Calculated properties

| Formula | Space group | Case | Functional | Remark | Result |
|---|---|---|---|---|---|
| Ir3PtCu4 | C2/m | - | PET-OMAD-S (machine-learned potential) | - | formation energy 0.13 eV per atom |
| SrAs | P-6m2 | neutral Sr vacancy (site 2 of 2), 32-atom cell | r²SCAN | - | mean outward shift of the defect site's first shell of neighbours 0.102 Å; largest shift of a host atom 0.131 Å |
| Sc3PtGa5 | P-62m | (10-10) surface, 11.4 Å film | PBEsol | - | surface energy 1.64 J/m² |
| orthorhombic Sn3Si6C | Imm2 | (0 1 0) face, 3.9 Å film | HSE06 | - | electron affinity 4.66 eV |
| CuAu I | - | silicon atom occupying a copper lattice site (Si_Cu), 1 in 16 | BEEF-vdW | - | substitution energy 0.56 eV |
| orthorhombic AuYMg2 | Cmcm | (1 0 0) face, 10.9 Å film | LDA | - | work function 3.75 eV |
| LiCNS | Pnma | neutral C-on-S antisite, 32-atom cell | PBEsol+D3(BJ) | - | net spin moment of the cell 2.002 μB; largest spin moment on one atom 0.621 μB |
| monoclinic Ba6SeS4 | C2/m | - | r²SCAN | - | energy of mixing from Ba6S5 and Ba6Se5 in the C2/m structure 2.847 meV/atom |
| CaScPt2Ga2 | P-3m1 | - | PET-OMAD-S (machine-learned potential) | - | bulk modulus 81 GPa |
| monoclinic Mo2TiHfN4 | C2/m | (0 1 0) face, 7.2 Å film | PBEsol | - | density of states within about 0.2 eV of the Fermi level 0.526 states/eV per atom |
| cubic MgCa3Sr | Pm-3m | indium atom occupying a magnesium lattice site (In_Mg), 1 in 6 | PBEsol | - | substitution energy -1.10 eV |
| cubic RbCs2AsF6 | Fm-3m | (1 1 0) face, 10.0 Å film | PBEsol | - | theoretical band gap 3.48 eV |
| monoclinic In2Ag4Au3 | C2/m | (1 0 0) face, 8.8 Å film | r²SCAN+SOC | doubtful | density of states within about 0.2 eV of the Fermi level 0.343 states/eV per atom |
| monoclinic Pd8SbSe2 | C2/m | (1 0 0) face, 7.0 Å film | HISS | doubtful: it includes the strain energy of another functional's geometry | surface energy 0.48 J/m² |
| trigonal Al3Zn9Mo2 | P-3m1 | neutral aluminum-on-zinc antisite (Al_Zn) (next to 2 Al, 2 Mo and 6 Zn), 42-atom cell | HSE06 | - | density of states within about 0.4 eV of the Fermi level 0.245 states/eV per atom |
| trigonal In7Mg2 | P-31m | (10-11) face, 8.4 Å film | HSE06 | - | work function 3.90 eV |
| monoclinic CrTa5 | C2/m | - | r²SCAN | - | density of states within about 0.2 eV of the Fermi level 1.149 states/eV per atom |
| tetragonal V2Sc2Ge2N | I4/mmm | neutral vanadium-on-germanium antisite, 35-atom cell, from the pure elements | r²SCAN | doubtful | formation energy 2.12 eV |
| rhombohedral NbRbCl6 | R-3 | - | N12-SX | - | theoretical smallest direct gap 3.680 eV |
| La2CoPtGe4 | Amm2 | (110) surface, 6.1 Å film | HSE06 | - | work function 3.93 eV |
| SrNi2Si2N | I4/mmm | (100) surface, 3.8 Å film | PET-OMat-S (machine-learned potential) | - | surface energy 1.26 J/m² |
| monoclinic Ga4In2Te5Se | Cm | freestanding sheet, 2 layers | mTASK | doubtful | electron affinity 2.88 eV |
| monoclinic Pb7Se4Te3 | Cm | sulfur atom occupying a selenium lattice site (S_Se) (site 4 of 4), 1 in 12 | LDA | - | theoretical widest gap near the Fermi level 0.396 eV; theoretical gap between filled and empty levels 0.396 eV |
| tetragonal NiLi2KO2 | I4/mmm | - | r²SCAN | - | volume 12.7 Å³ per atom |